With r2SCAN-D4//ωB97X-D3(BJ), we obtain for the reaction CaI(g) → Ca(g) + I(g) (remark: not checked against measurements) a D_0 of 3.19 eV.